Calculated properties

With r2SCAN+rVV10, we obtain for the (001) facet of SrAu2SiSe4 (I222) (top layer 2 Se, then SrAu2Si) a shift of the outer Se atoms toward the vacuum, relative to the slab midplane of -0.01 Å.

With r²SCAN, we obtain for the (111) facet of CsCl-type AgF (top layer a half-occupied layer of Ag, then F) a shift of the outer Ag atoms toward the vacuum, relative to the slab midplane of -0.25 Å.

With r²SCAN, we obtain for the (100) surface of Pt5AgSi (P4/mmm) (ending in half a plane of Pt2Ag over Pt3Si) a shift of the outer Pt atoms toward the vacuum, relative to the slab midplane of -0.23 Å and a shift of the outer Ag atoms toward the vacuum, relative to the slab midplane of -0.08 Å.

Calculations on the (100) surface of C7H5LaO7S (P-1) (ending in H (out of 4 H) over H, O, O, O, C, 3 H (out of 4 H) and LaO) with r2SCAN+rVV10 yield a shift of the outer H atoms toward the vacuum, relative to the slab midplane of -0.96 Å.

Calculations on the (110) facet of TbCu4In (F-43m) (top layer a half-occupied layer of Cu, then TbCu2In) with r²SCAN yield a shift of the outer Cu atoms toward the vacuum, relative to the slab midplane of -0.31 Å.

Calculations on the (100) facet of YbNi4Cd (F-43m) (top layer a half-occupied layer of Cd, then 2 Ni) with r²SCAN yield a shift of the outer Cd atoms toward the vacuum, relative to the slab midplane of -0.07 Å.

With r²SCAN, we obtain for the (001) facet of Cu2Te2O5Cl2 (P-4) (top layer Cu2O2, then 2 Cl) a shift of the outer Cu atoms toward the vacuum, relative to the slab midplane of -0.25 Å and a shift of the outer O atoms toward the vacuum, relative to the slab midplane of -0.04 Å.

With r²SCAN, we obtain for the (0001) facet of Ti8Al4CO3 (P-3m1) (top layer a half-occupied layer of O, then Ti, Al, Ti, O, Ti, Al and Ti) a shift of the outer O atoms toward the vacuum, relative to the slab midplane of -0.26 Å.

Calculations on the (111) surface of Y2ScCrS6 (P21/c) (ending in S over 3 S) with r²SCAN yield a shift of the outer S atoms toward the vacuum, relative to the slab midplane of -0.10 Å.

Calculations on the (10-1) surface of Sr2ZnAsN (P21/m) (ending in As over Sr) with r²SCAN yield a shift of the outer As atoms toward the vacuum, relative to the slab midplane of -0.30 Å.

Calculations on the (112) facet of YPd2B2C (I4/mmm) (top layer B, then YPd2C) with r²SCAN yield a shift of the outer B atoms toward the vacuum, relative to the slab midplane of -0.21 Å.

With r²SCAN, we obtain for the (100) facet of Ti2ON (P4/mmm) (top layer a half-occupied layer of TiO, then TiN) a shift of the outer Ti atoms toward the vacuum, relative to the slab midplane of -0.28 Å and a shift of the outer O atoms toward the vacuum, relative to the slab midplane of -0.13 Å.

With r²SCAN, we obtain for the (10-1) surface of WNi4P16 (C2/c) (ending in P over Ni and 3 P) a shift of the outer P atoms toward the vacuum, relative to the slab midplane of -0.16 Å.

With r²SCAN, we obtain for the (103) facet of Zr2Ag (I4/mmm) (top layer Zr2Ag, then Zr2Ag) a shift of the outer Zr atoms toward the vacuum, relative to the slab midplane of -0.08 Å and a shift of the outer Ag atoms toward the vacuum, relative to the slab midplane of -0.01 Å.

With r2SCAN+rVV10, we obtain for the (103) surface of BiInS3 (Pnma) (ending in BiS over S, 3 S, InS and BiIn) a shift of the outer S atoms toward the vacuum, relative to the slab midplane of 0.35 Å and a shift of the outer Bi atoms toward the vacuum, relative to the slab midplane of -0.03 Å.

With r²SCAN, we obtain for the (100) facet of W2Ga5 (P4/mbm) (top layer a half-occupied layer of Ga, then Ga and W) a shift of the outer Ga atoms toward the vacuum, relative to the slab midplane of 0.06 Å.